{"formula": "Pd21Sn2P6", "sg": "Fm-3m", "xc": "r²SCAN", "states at the Fermi level [per eV per atom]": 0.21}
{"formula": "Tl₃PO₃S", "sg": "P6₃", "xc": "r²SCAN+rVV10 shifted to the HSE06 gap", "onset of direct absorption at 1 per μm [eV]": 3.32, "theoretical onset above band gap [eV]": 0.21, "onset of direct absorption at 10 per μm [eV]": 3.55, "direct absorption at 589 nm [per μm]": 0.00, "efficiency of an ideal solar cell 0.5 μm thick by direct absorption [%]": 2.0}
{"formula": "B1 AgBr", "observed": "hole mass = 1.71 m_e (single crystal, polaron mass; one of two values from band anisotropy, cyclotron resonance)", "xc": "r²SCAN", "electron density of states mass [m_e]": 0.22, "effective density of conduction states at 300 K [per cm³]": 2.6e+18, "hole mass [m_e]": 0.69, "hole density of states mass [m_e]": 5.5, "effective density of valence states at 300 K [per cm³]": 3.2e+20, "distance to the next valence band [eV]": 0.00}
{"formula": "(H₃O)NO₃·2H₂O", "sg": "P2₁2₁2₁", "xc": "r²SCAN+rVV10", "electron density of states mass [m_e]": 11, "effective density of conduction states at 300 K [per cm³]": 8.6e+20, "distance to the next conduction band [eV]": 0.00, "hole density of states mass [m_e]": 29, "effective density of valence states at 300 K [per cm³]": 3.9e+21, "distance to the next valence band [eV]": 0.00}
{"formula": "PbMnCl₆", "sg": "C2/c", "xc": "r²SCAN+U+rVV10", "electron effective mass [m_e]": 2.00}
{"formula": "PtAg₂Au₆", "sg": "C2/m", "xc": "r²SCAN", "interband ε2 (3 eV)": 7.6, "interband ε2 (5 eV)": 5.0}
{"formula": "CaCu2Al9", "sg": "I41/amd", "xc": "r²SCAN", "nearest neighbours (Cu–Al) [Å]": 2.57, "nearest neighbours (Ca–Al) [Å]": 3.32}
{"formula": "Cs2Ac2NpSe6", "sg": "C2/m", "xc": "r²SCAN+rVV10", "distance to the next valence band of its spin [eV]": 0.03}
{"formula": "Sc9In3O2", "sg": "P-3m1", "xc": "r²SCAN", "electrons outside the atoms per formula unit": 0.40}
{"formula": "C₁₁H₁₇ClO₂", "sg": "P1̄", "xc": "r²SCAN+rVV10", "electron effective mass [m_e]": 4.00}
{"formula": "Sc3Co4P4", "sg": "Immm", "xc": "r²SCAN", "volume [Å³/atom]": 13.1}
{"formula": "Rb₄PdO₂", "sg": "R3̄m", "xc": "r²SCAN+rVV10", "hole mass (in the ab plane) [m_e]": 20, "hole mass (along c) [m_e]": 12}